sodium niobate [No. 161] / r2SCAN+rVV10 (remark: without LO-TO splitting) / highest zone-center phonon frequency: 921 cm⁻¹
Rb$_{3}$C$_{2}$N$_{2}$Br [No. 164] / r2SCAN meta-GGA / density: 2.64 g/cm³ / energy above competing phases: 86 meV/atom / cohesive energy: 4.31 eV/atom
silver antimony selenide [No. 15] / r2SCAN meta-GGA / hole mass in the heaviest direction: 1.24 mₑ / holes' distance to the next band at their edge: 0.32 eV / electrons' least distance to the next band, among the states near their edge: 0.07 eV / holes' least distance to the next band, among the states near their edge: 0.17 eV / greatest mass of either carrier in any direction: 3.38 mₑ
Bi$_{3}$TeBr$_{7}$ [No. 156] / HSE06+D3 / calculated band gap: 2.71 eV
MnGe3Te4 [P3m1] / r2SCAN+rVV10 / volume: 25.8 Å³ per atom
Ag$_{4}$BaTe$_{3}$ [No. 123] / r2SCAN+rVV10 / density: 7.28 g/cm³ / energy above competing phases: 47 meV/atom / cohesive energy: 3.36 eV/atom
Nb5N7 [Immm] / DFT (PBEsol) / volume: 11.6 Å³ per atom
AgCaP [No. 189] / DFT (PBEsol) / rise of pressure for each kelvin at fixed volume and 300 K by PBEsol: 3.89 MPa/K
K2GaAlTe4 [P42/mcm] / r2SCAN+rVV10 / volume: 31.6 Å³ per atom
lead tellurite [No. 14] / r2SCAN meta-GGA / formation energy: -1.18 eV per atom
La$_{5}$CsTe$_{8}$ [No. 12] / r2SCAN+rVV10 / density: 5.20 g/cm³ / energy above competing phases: 93 meV/atom / cohesive energy: 4.75 eV/atom
HgCaCl$_{4}$ [No. 14] / r2SCAN+rVV10 / change of the mean refractive index with pressure: 48.78 10⁻³ per GPa / largest stress-optic coefficient: 74.52 per TPa / largest acousto-optic figure of merit for longitudinal sound: 121.61 10⁻¹⁵ s³/kg / largest Brillouin figure n⁷p²/ρv: 1139 10⁻⁹ m² s/kg